| crystal | space group | theory | remark | result |
|---|---|---|---|---|
| BaO₇Sn₂Zn₂ | #139 | r2SCAN | - | Bader partial charge averaged over Ba sites 1.59 e; Bader partial charge averaged over Zn sites 1.35 e; Bader partial charge averaged over Sn sites 2.59 e; Bader partial charge averaged over O sites -1.35 e |
| C₈H₁₅ClFNO₄ | #2 | HSE06 | - | calculated Eg^dir 6.27 eV; calculated SOC-corrected band gap 6.24 eV |
| C11H11ClFeSi | Cc | r2SCAN+rVV10 | - | cell volume per atom 10 Å³ per atom |
| V2Ni3Pd2 | C2/m | r2SCAN | - | D(EF) 0.68 per eV per atom |
| Mo₅W₄ | #139 | r2SCAN | - | reflectance at 450 nm 57 %; reflectance at 550 nm 57 %; reflectance at 633 nm 58 %; reflectance at 650 nm 58 % |
| Br₃SbZn₃ | #6 | r2SCAN+rVV10 | - | hull distance 47 meV per atom; cohesive energy 2.37 eV atom⁻¹; ρ_calc 4.45 g/cc; spin-orbit-corrected formation energy per atom -0.617 eV atom⁻¹ |
| Ag₂F₈Ta | #12 | r2SCAN+rVV10 | - | volume scaling exponent of the magnetic moment 0.15; B 41.4 GPa |
| Ag₂SnY₂ | #127 | r2SCAN | - | n(Y 4d) per atom summed over filled states 2.1; mean energy of the filled yttrium 4d states measured from the Fermi level -2.15 eV; n(Ag 4d) per atom summed over filled states 9.7; mean energy of the filled silver 4d states measured from the Fermi level -5.53 eV; n(Sn 5s) per atom summed over filled states 1.5; mean energy of the filled tin 5s states measured from the Fermi level -7.54 eV |
| apatite-type FNaO₁₂P₃Sr₃Y | #147 | r2SCAN | - | n(Y 4d) per atom summed over filled states 1.1; centre of gravity of the occupied Y 4d states with respect to the top of the valence band -2.97 eV; n(P 3p) per atom summed over filled states 1.0; centre of gravity of the occupied P 3p states with respect to the top of the valence band -4.56 eV; n(O 2p) per atom summed over filled states 5.1; centre of gravity of the occupied O 2p states with respect to the top of the valence band -2.23 eV |
| Fe₂NiW | #123 | r2SCAN | - | heat of formation 0.2 eV atom⁻¹ |
| F₆MgMo | #163 | HSE06 | - | calculated Eg^dir 2.38 eV |
| Rh₂YZr | #123 | r2SCAN | - | G 37.9 GPa; Young's modulus (Y) 104 GPa; Poisson's coefficient ν 0.37; ρ_calc 8.47 g/cc; B 137 GPa; Ranganathan–Ostoja-Starzewski anisotropy index 0.01 |
| C₁₃H₁₉NO₆ | #4 | r2SCAN+rVV10 | - | Bader partial charge averaged over C sites 0.53 e; Bader partial charge averaged over H sites 0.08 e; Bader partial charge averaged over O sites -1.20 e; Bader partial charge averaged over N sites -1.26 e |
| Cl₆RbTlU | #163 | r2SCAN+U | - | Bader partial charge averaged over Rb sites 0.90 e; Bader partial charge averaged over Tl sites 0.78 e; Bader partial charge averaged over U sites 2.44 e; Bader partial charge averaged over Cl sites -0.69 e |
| Co₄Ge₂Zr | #136 | r2SCAN | - | heat of formation -0.3 eV atom⁻¹ |
| Ag₂AuPd₉ | #123 | r2SCAN | - | net magnetic moment μ 0.1 μ_B/atom |
| Mg₃Sr | #225 | r2SCAN | - | interband ε2 at 0.5 eV 50; interband ε2 at 0.75 eV 42; interband ε2 at 1 eV 32; interband ε2 at 1.25 eV 25; interband ε2 at 1.5 eV 24; interband ε2 at 2 eV 20 |
| C₃S₈ | #2 | r2SCAN+rVV10 | - | effective mass of holes in a direction inclined at 6° to [11̄0] 0.66 m₀; effective mass of holes in a direction inclined at 34° to [101̄] 3.0 m₀; effective mass of holes in a direction inclined at 23° to [101] 6.0 m₀ |
| Al₂Ir₃Sc | #123 | r2SCAN | metallic, and in good metals electrons carry most of the heat | electronic contribution to the thermal conductivity (WF law, PBEsol, 300 K) 86 W m⁻¹ K⁻¹; B/G ratio 2.46; longitudinal sound velocity 5.14 km/s; shear-wave speed cs 2.64 km/s; average speed of sound 2.95 km/s; Debye temperature θD 361 K; lower limit of lattice thermal conductivity 0.98 W m⁻¹ K⁻¹ |
| K2NiF4-type CdCl₄Cs₂ | - | r2SCAN+rVV10 | - | elastic stiffness C11 44.8 GPa; elastic stiffness C12 10.9 GPa; elastic stiffness C13 14.1 GPa; elastic stiffness C33 44.7 GPa; elastic stiffness C44 3.1 GPa; elastic stiffness C66 11.0 GPa |
| Ca8Pd3Pt2 | Cmmm | r2SCAN | - | real permittivity ε′ at 633 nm -9.2; imaginary part of the dielectric constant at a wavelength of 633 nm 13 |
| C₁₀H₁₁NO₃S | #2 | r2SCAN+rVV10 | - | cell volume per atom 9 Å³ per atom |
| AlGa₂YZn | #119 | r2SCAN | - | average volume of yttrium atoms by Bader partitioning 16.9 Å3; average volume of zinc atoms by Bader partitioning 16.9 Å3; average volume of gallium atoms by Bader partitioning 23.6 Å3; average volume of aluminum atoms by Bader partitioning 10.8 Å3 |
| YPd3Cu8 | P3m1 | r2SCAN | - | unscreened intraband plasma energy 3.98 eV; minimum Drude plasma frequency over polarization directions 3.49 eV; energy of the lowest-lying plasmon 8.34 eV; plasmonic figure of merit −ε′/ε″ at 633 nm 0.41; fraction of incident sunlight absorbed by an opaque specimen 36 %; visible light transmittance of a 10 nm film 25 % |